A surface Hf atom (bonded to 6 O, and to F of the adsorbate; 1.1 Å below the adsorbate-free surface's top heavy atom) beside intact adsorbed MoF6 on HfO2(001) (monoclinic, hydroxylated, bridging OH at 7.6 nm⁻²) (coverage 0.95 per nm²) was studied in r2SCAN ΔSCF on r2SCAN+rVV10 geometries (remark: its lab check passed, but had no case like this; its calibration, in a metal, may not carry over; at best metastable, as a reacted form is lower; less sure for a transition metal in a compound), where its Hf 4f7/2 binding energy (referenced to the vacuum level of the adsorbate-free surface, calibrated to one measured line) equals 21.85 eV.